Computed values

- Ba2U(SH)S4 (Cmc21): r²SCAN+rVV10 shortest H–S bond length 1.35 Å, shortest U–S bond length 2.44 Å, shortest Ba–S bond length 3.09 Å
- RbNa2AcCl6 (R3): r²SCAN+rVV10 shortest Na–Cl bond length 2.72 Å, shortest Ac–Cl bond length 2.90 Å, shortest Rb–Cl bond length 3.18 Å
- Zr6IrAl2 (P-62m): r²SCAN shortest Zr–Ir bond length 2.68 Å, shortest Zr–Al bond length 2.97 Å
- CmI2Br (C2/m): r²SCAN+rVV10 nearest-neighbour distance d(Cm–Br) 2.86 Å, nearest-neighbour distance d(Cm–I) 3.08 Å